Simulation summary

- pseudomorphic Nb on bare MgO(100): DFT (PBEsol) (remark: the same calculation in r2SCAN+rVV10 missed its lab check on wetting) formation energy per atom of monolayer 1 relative to the unstrained bulk metal (negative = wetting) 2.14 eV, differential formation energy per atom of monolayer 2 (reference: unstrained bulk metal) -0.06 eV, differential formation energy per atom of monolayer 3 (reference: unstrained bulk metal) 0.29 eV, change in surface free energy from the first ML at 0 K, with the metal chemical potential set to the bulk metal 3.90 J/m^2
- pseudomorphic Au/Mo(110): rev-vdW-DF2 (remark: the same calculation in r2SCAN+rVV10 missed its lab check on wetting) formation energy per atom of monolayer 1 relative to the unstrained bulk metal (negative = wetting) -0.61 eV, differential formation energy per atom of monolayer 2 (reference: unstrained bulk metal) -0.02 eV, differential formation energy per atom of monolayer 3 (reference: unstrained bulk metal) 0.07 eV, change in surface free energy from the first ML at 0 K, with the metal chemical potential set to the bulk metal -1.40 J/m^2, per-atom atomization energy of the first adsorbed monolayer, to free atoms and the bare substrate 3.98 eV, energy of the substrate-capped first monolayer relative to the uncapped overlayer, per film atom 1.37 eV
- pseudomorphic Fe/Pt(110): RPBE (remark: the same calculation in r2SCAN+rVV10 missed its lab check on wetting) formation energy per atom of monolayer 1 relative to the unstrained bulk metal (negative = wetting) -0.49 eV, differential formation energy per atom of monolayer 2 (reference: unstrained bulk metal) 0.62 eV, differential formation energy per atom of monolayer 3 (reference: unstrained bulk metal) -0.08 eV, change in surface free energy from the first ML at 0 K, with the metal chemical potential set to the bulk metal -0.70 J/m^2, per-atom atomization energy of the first adsorbed monolayer, to free atoms and the bare substrate 4.76 eV, energy of the substrate-capped first monolayer relative to the uncapped overlayer, per film atom -0.10 eV
- pseudomorphic Ir on Hf(0001): DFT (PBEsol) (remark: the same calculation in r2SCAN+rVV10 missed its lab check on wetting) formation energy per atom of monolayer 1 relative to the unstrained bulk metal (negative = wetting) -0.29 eV, differential formation energy per atom of monolayer 2 (reference: unstrained bulk metal) 1.79 eV, differential formation energy per atom of monolayer 3 (reference: unstrained bulk metal) 0.74 eV, change in surface free energy from the first ML at 0 K, with the metal chemical potential set to the bulk metal -0.53 J/m^2, per-atom atomization energy of the first adsorbed monolayer, to free atoms and the bare substrate 8.66 eV, energy of the substrate-capped first monolayer relative to the uncapped overlayer, per film atom -0.43 eV
- pseudomorphic Ni/Ag(110): rev-vdW-DF2 (remark: the same calculation in r2SCAN+rVV10 missed its lab check on wetting) formation energy per atom of monolayer 1 relative to the unstrained bulk metal (negative = wetting) 1.16 eV, change in surface free energy from the first ML at 0 K, with the metal chemical potential set to the bulk metal 1.55 J/m^2, energy of the substrate-capped first monolayer relative to the uncapped overlayer, per film atom -0.20 eV
- pseudomorphically strained Ti thin film on an adsorbate-free TiN(100) substrate: DFT (PBEsol) (remark: the same calculation in r2SCAN+rVV10 missed its lab check on wetting) formation energy per atom of monolayer 1 relative to the unstrained bulk metal (negative = wetting) 0.15 eV, differential formation energy per atom of monolayer 2 (reference: unstrained bulk metal) -0.21 eV, differential formation energy per atom of monolayer 3 (reference: unstrained bulk metal) 0.11 eV, change in surface free energy from the first ML at 0 K, with the metal chemical potential set to the bulk metal 0.27 J/m^2, per-atom atomization energy of the first adsorbed monolayer, to free atoms and the bare substrate 5.68 eV
- pseudomorphic Mo/Fe(100): rev-vdW-DF2 (remark: the same calculation in r2SCAN+rVV10 missed its lab check on wetting) formation energy per atom of monolayer 1 relative to the unstrained bulk metal (negative = wetting) 0.34 eV, change in surface free energy from the first ML at 0 K, with the metal chemical potential set to the bulk metal 0.68 J/m^2, per-atom atomization energy of the first adsorbed monolayer, to free atoms and the bare substrate 6.42 eV, energy of the substrate-capped first monolayer relative to the uncapped overlayer, per film atom 0.08 eV
- pseudomorphic Ag/Rh(110): RPBE (remark: the same calculation in r2SCAN+rVV10 missed its lab check on wetting) formation energy per atom of monolayer 1 relative to the unstrained bulk metal (negative = wetting) -0.43 eV, differential formation energy per atom of monolayer 2 (reference: unstrained bulk metal) 0.02 eV, differential formation energy per atom of monolayer 3 (reference: unstrained bulk metal) 0.07 eV, change in surface free energy from the first ML at 0 K, with the metal chemical potential set to the bulk metal -0.65 J/m^2, per-atom atomization energy of the first adsorbed monolayer, to free atoms and the bare substrate 2.44 eV, energy of the substrate-capped first monolayer relative to the uncapped overlayer, per film atom 1.27 eV
- pseudomorphic Pt/Nb(110): DFT (PBEsol) (remark: the same calculation in r2SCAN+rVV10 missed its lab check on wetting) formation energy per atom of monolayer 1 relative to the unstrained bulk metal (negative = wetting) -1.02 eV, differential formation energy per atom of monolayer 2 (reference: unstrained bulk metal) 0.40 eV, differential formation energy per atom of monolayer 3 (reference: unstrained bulk metal) 0.20 eV, change in surface free energy from the first ML at 0 K, with the metal chemical potential set to the bulk metal -2.17 J/m^2, energy of the substrate-capped first monolayer relative to the uncapped overlayer, per film atom 0.42 eV
- pseudomorphic Ta/V(100): rev-vdW-DF2 (remark: the same calculation in r2SCAN+rVV10 missed its lab check on wetting) formation energy per atom of monolayer 1 relative to the unstrained bulk metal (negative = wetting) 0.04 eV, differential formation energy per atom of monolayer 2 (reference: unstrained bulk metal) 0.36 eV, differential formation energy per atom of monolayer 3 (reference: unstrained bulk metal) 0.22 eV, change in surface free energy from the first ML at 0 K, with the metal chemical potential set to the bulk metal 0.06 J/m^2, per-atom atomization energy of the first adsorbed monolayer, to free atoms and the bare substrate 8.22 eV, energy of the substrate-capped first monolayer relative to the uncapped overlayer, per film atom 0.43 eV
- pseudomorphic Al/Pd(110): RPBE (remark: the same calculation in r2SCAN+rVV10 missed its lab check on wetting; the program warned about an electronic state; the slab's magnetism may be an artefact) formation energy per atom of monolayer 1 relative to the unstrained bulk metal (negative = wetting) -1.87 eV, differential formation energy per atom of monolayer 2 (reference: unstrained bulk metal) 0.09 eV, differential formation energy per atom of monolayer 3 (reference: unstrained bulk metal) -0.23 eV, change in surface free energy from the first ML at 0 K, with the metal chemical potential set to the bulk metal -2.68 J/m^2, per-atom atomization energy of the first adsorbed monolayer, to free atoms and the bare substrate 5.03 eV, energy of the substrate-capped first monolayer relative to the uncapped overlayer, per film atom -0.29 eV
- coherently strained Al film on clean Ti-terminated TiN(111): r2SCAN+rVV10 (remark: this method missed its lab check on wetting; the slab's magnetism may be an artefact) formation energy per atom of monolayer 1 relative to the unstrained bulk metal (negative = wetting) -0.93 eV, differential formation energy per atom of monolayer 2 (reference: unstrained bulk metal) -0.04 eV, differential formation energy per atom of monolayer 3 (reference: unstrained bulk metal) 0.04 eV, change in surface free energy from the first ML at 0 K, with the metal chemical potential set to the bulk metal -1.92 J/m^2, per-atom atomization energy of the first adsorbed monolayer, to free atoms and the bare substrate 4.67 eV